DFT results

GaAlB₂N₄ (P3m1, No. 156), Ge_Ga defect (site 1 of 2), 25% Ge-doped
functional: PBEsol+D3(BJ)
remark: doubtful: the moment doesn't fit the electron count, so bands are partly filled on this k-mesh
total magnetic moment per cell: 0.852 μ_B
largest local spin magnetic moment μ_spin: 0.102 μ_B